We ran DFT (PBEsol) on GaAuS2 (P-3m1, trigonal) and found that its energy of formation is -0.15 eV/atom.
When WO3 (Pm-3m) is calculated with HSE06@PBE, the computed band gap is 2.14 eV. In experiments on WO3 (P21/c), the band gap is 2.7 eV.
When Bi3Sr4 (I-43d, cubic) (uniaxially strained by +2.4% along [111]) is calculated with LAK, the computed band gap is 0.00 eV.
We ran DFT (PBEsol) on Cu3NiPt2 (Cm, monoclinic) ((001) in-plane biaxial strain of -2%) (remark: doubtful: the average over energy may be far from the value at the Fermi level itself, and can even change the other way) and found that its density of states within about 0.2 eV of the Fermi level is 0.712 states/eV per atom.